DFT results

Calculations on the reaction CH4* → CH3* + H* on Ru/Si-terminated CsCl-type RuSi(110) precovered with 8.2 CH3 per nm² (0.97 nm² cell) with r2SCAN+rVV10//rev-vdW-DF2 (remark: not checked against measurements; the surface itself rearranges; the layer rearranges into a higher form than its reference, and a lower one may exist) yield a reaction energy E_rxn, non-interacting separate adsorbates of 1.60 eV. With r2SCAN+rVV10//rev-vdW-DF2, we obtain for the reaction CH3CCH2* → CH3CCH* + H* on Al-terminated Ni2Al3(10-11) (remark: not checked against measurements) a reaction energy E_rxn, non-interacting separate adsorbates of -0.32 eV. Calculations on SiH4* → SiH3* + H* on Br-precovered, Si-terminated Mo3Si(110) (7.4 Br/nm²) (1.35 nm² cell) with optB88-vdW//rev-vdW-DF2 (remark: not checked against measurements; the layer rearranges into a higher form than its reference, and a lower one may exist; an adsorbed state may be short-lived) yield a reaction energy E_rxn, non-interacting separate adsorbates of 0.56 eV. With rev-vdW-DF2, we obtain for Ni(CH3)Cl* → NiCl* + CH3* on Ni(111) (remark: this method puts whole depositions too far uphill) a reaction energy E_rxn, non-interacting separate adsorbates of 0.14 eV. With r2SCAN on r2SCAN+rVV10 geometries, we obtain for the reaction Si-CH3 + H2S → Si-SH + CH4 of one molecule with one Si-CH3 bond in organosilicate glass (SiCOH) with one methyl group to three Si (modelled as Si30C10O55H30) (lowest found in a search over such bonds) (remark: the same calculation in r2SCAN+rVV10 missed its lab check on reaction energies; the glass is a bond-switching model) an overall reaction energy from the separated molecule and glass to the reacted glass and gaseous by-product (negative if exothermic) of -0.64 eV. Calculations on the elementary step Ni(PF3)4* + * → Ni(PF3)3* + PF3* on Al-terminated NiAl(100) with rev-vdW-DF2 (remark: this method puts whole depositions too far uphill) yield a reaction energy E_rxn, non-interacting separate adsorbates of -3.14 eV. Calculations on the reaction Hf(NH2)Cl2* → Hf(HCl)(NH)Cl* on Hf/N-terminated HfN(100) with optB88-vdW//rev-vdW-DF2 (remark: this method puts whole depositions too far uphill) yield a reaction energy E_rxn, non-interacting separate adsorbates of 2.15 eV. With r2SCAN+rVV10//rev-vdW-DF2, we obtain for the Al(C2H5)2I* → Al(C2H5)2* + I* step on the (101) face of Al/Cu-terminated θ-CuAl2 (remark: this method puts whole depositions too far uphill; a bond is so stretched that an adsorbate may be little more than its pieces) a reaction energy E_rxn, non-interacting separate adsorbates of 0.11 eV. Calculations on the reaction SiH2(g) → SiH2* (addition to dangling bonds; the Si atom bridges the two sites) at the two atoms of one dimer (bare C and bare C) on otherwise H-covered diamond(001)-2×1 (1.01 nm² cell) with RPBE//r2SCAN+rVV10 (remark: not checked against measurements; a structure isn't fully relaxed) yield a reaction energy from separated reactants to product of -3.19 eV. With rev-vdW-DF2, we obtain for the elementary step CHCCCHO* + * → CHCCCO* + H* on Ir(100) (remark: not checked against measurements) a reaction energy E_rxn, non-interacting separate adsorbates of -0.18 eV. With r2SCAN+rVV10, we obtain for the reaction SiH3* + H* → SiH2* + H2(g) (elimination from an adsorbed fragment; the group's H leaves with the other site's H) at neighbouring atoms of two dimers in one row (Ge-SiH3 and Ge-H) on otherwise H-covered Ge(001)-2×1 (2.56 nm² cell) (remark: not checked against measurements) an energy change of reaction, final state = separated products of 1.09 eV and a pre-desorption reaction energy (to adsorbed products) of 1.03 eV. With optB88-vdW//rev-vdW-DF2, we obtain for the surface step AlH(CH3)2(ads) → AlH(CH3)(ads) + CH3(ads) on Al/Co-terminated CoAl(110) with a preadsorbed Cl coverage of 6.6 nm⁻² (0.91 nm² cell) (remark: this method puts whole depositions too far uphill; a bond is so stretched that an adsorbate may be little more than its pieces; an adsorbed state may be short-lived) a reaction energy E_rxn, non-interacting separate adsorbates of -0.09 eV.